Task: estimate the r2SCAN meta-GGA result for Al3Au2Sc3Zn (#8).
Answer: E_f -0.68 eV/atom

Task: estimate the DFT (PBEsol) result for a Ga-on-Zn substitution (Ga_Zn) in Ge3Ir4La2Zn (#115) (site fraction 1/4).
Answer: DOS within ~0.4 eV of EF 0.548 states/eV per atom

Q: What does r2SCAN+SOC give for the (100) surface plane of BaGe2IrRu (#119) (4.3 Å thick layer) (remark: doubtful: it includes the strain energy of another functional's geometry)?
A: The surface formation energy is 1.44 J/m^2.

Q: What does r2SCAN+D3(BJ) give for SSe5Sn2Ta (#8)?
A: The mean atomic volume is 25.2 Å3/atom.